At the LAK with a full core hole on r²SCAN geometries level, an O atom (neighbours Ga at 1.94 Å (which has 5 O), In at 2.08 Å (5 O), In at 2.20 Å (6 O), In at 2.24 Å (6 O)) in InGaZnO₄ (amorphous, quench rate = 3 K/ps) (defect-free quenched configuration #4, spectral broadening 1 eV, measured ZnO peak used as the energy calibration standard) (remark: such values missed their lab check; a learned potential made the glass) shows an onset of the O K-edge absorption (where the cross-section reaches 0.25 Mb) of 532.01 eV, a centroid of the O K-edge absorption (over 528 to 548 eV) of 538.58 eV, a peak energy of the O K-edge absorption (1st of 2 peaks) of 534.3 eV and a peak energy of the O K-edge absorption (2nd of 2 peaks) of 540.2 eV.

At the r²SCAN with a full core hole level, an O atom (neighbours Ga at 1.89 Å (which has 4 O), In at 2.14 Å (6 O), In at 2.18 Å (5 O), In at 2.47 Å (6 O)) in amorphous indium gallium zinc oxide with an atomic ratio of In:Ga:Zn = 1:2:1 (defect-free quenched configuration #4, spectral broadening 1 eV, measured ZnO peak used as the energy calibration standard) (remark: such values missed their lab check; a learned potential made the glass) shows an onset of the O K-edge absorption (where the cross-section reaches 0.25 Mb) of 531.99 eV, a centroid of the O K-edge absorption (over 528 to 548 eV) of 538.23 eV, a peak energy of the O K-edge absorption (1st of 2 peaks) of 533.5 eV and a peak energy of the O K-edge absorption (2nd of 2 peaks) of 538.1 eV.